Computed values

At the r2SCAN level, In<sub>2</sub>Ag<sub>2</sub>Se<sub>3</sub>S (Pc, no. 7) shows a reciprocal of the direction-averaged inverse hole effective mass of 0.261 m_0 and a mixing energy relative to AgInS<sub>2</sub> and AgInSe<sub>2</sub> in the Pna21 structure of 0.105 meV/atom.